[rev-vdW-DF2] the reaction SiCl3CH3* → CH3* + SiCl3* on Si-terminated tetragonal MoSi2(112) (remark: this method missed its lab check; a lower path, on which other bonds change too, may exist): activation barrier relative to the adsorbed reactant = 1.68 eV, transition-state energy referenced to the vapour-phase reactant = 1.23 eV
[r²SCAN+rVV10 + transition-state theory with a kT/h prefactor] regular Si-Si bond site in the near-interface region of SiO2 on (001)-oriented Si0.5Ge0.5 pseudomorphically strained to Si, 1.6 Å into the Si0.5Ge0.5 from interface 1, total charge 0, reaction: Si-Si + HF → Si-F + H-Si (remark: one path at one site in one model; the products have a lower arrangement; not checked against measurements): decadic logarithm of the ZPVE-corrected rate constant of the reverse reaction in s⁻¹ at 125 °C = -7.1, decadic logarithm of the ZPVE-corrected rate constant of the reverse reaction in s⁻¹ at 400 °C = 1.3